At the HSE06@PBE level, a sheet of BiSbTe3 (+0.75% biaxial strain in its plane) shows a calculated band gap of 1.15 eV.
According to PBEsol, HfMoSi (space group Pnma) (+3% biaxial strain in the (001) plane) has a lattice constant a of 7.109 Å, a lattice constant b of 3.559 Å, a lattice constant c of 7.986 Å, a density of 9.947 g/cm³, a mean distance to the nearest neighbour of 2.598 Å and a shortest distance from Si to its first shell of neighbours of 2.518 Å.
At the PBE+D3(BJ) level, Ga2Sb2SeTe5 (space group Cm) shows a density of states within about 0.2 eV of the Fermi level of 0.358 states/eV per atom.
According to r²SCAN, 3C-SiC has an energy relative to the R3m structure of -0.72 meV/atom.